Simulation summary

compound, symmetry, case, method, remark, result
F6 K2 Na1 Zn1, #87, -, DFT (PBEsol), -, DOS near EF (about ±0.2 eV) 0.862 states/eV per atom; c11 67.39 GPa; c12 35.03 GPa; c13 30.05 GPa; c33 76.66 GPa; c44 -0.92 GPa
Ta2Nb2SiC2, R3m, -, vdW-DF2, -, DOS near EF (about ±0.2 eV) 0.613 states/eV per atom
Nb1 S6 Sn1 V1, #146, -, DFT-LDA, -, highest spin magnetic moment among all atomic sites 0.000 μ_B
Ga2 Se4 Te1, #87, +1% uniaxial strain along [001], HSE06 hybrid DFT, -, calculated Eg (direct) 2.520 eV; hole effective mass (harmonic mean over directions) 1.226 m_e; total energy per atom referenced to zero strain 0.630 meV/atom; longitudinal stress in uniaxial tension (+) or compression (−) 0.760 GPa
K2PdH3Cl, Amm2, -, DFT (PBEsol), -, transverse wave speed cT in a polycrystalline solid 1.841 km s⁻¹; Debye temperature from elastic constants 228.3 K
C2 Lu1 Pt1, #129, on the lattice of LuNiC2, r2SCAN meta-GGA, -, DOS near EF (about ±0.2 eV) 0.185 states/eV per atom
ordered Mg0.5Hg0.5Se, #187, -, PET-MAD-S 1.6 (machine-learned potential), -, incompressibility 47 GPa
Co1 Ti1, #221, -3.6% uniaxial strain along [111], LDA (VWN), -, DOS near EF (about ±0.2 eV) 1.337 states/eV per atom; Fermi-surface average of vF 3.291 10⁵ m/s
Cr1 Rh10 V1, #44, -, HSE06 hybrid DFT, doubtful: it includes the strain energy of another functional's geometry, heat of formation -0.07 eV atom⁻¹
Ba2 Cd1 O6 Se1, #225, -, SevenNet-0 (machine-learned potential), -, heat of formation -1.74 eV atom⁻¹
PbGe7SeTe7, Cm, -1.5% uniaxial strain along [100], r2SCAN meta-GGA, -, hole effective mass (harmonic mean over directions) 0.200 m_e; total energy per atom referenced to zero strain 0.535 meV/atom; longitudinal stress in uniaxial tension (+) or compression (−) -0.327 GPa
Fe1 Hf3, #223, -, DFT (PBEsol), not the ground state, average volume per atom 18.2 Å³ per atom